compound & space group & theory & n(E ⊥ c) at 589 nm & refractive index n$_c$ at 589 nm \\
\hline
Mg2InVO6 & R3 & r2SCAN shifted to the HSE06 gap & 2.35 & 2.23 \\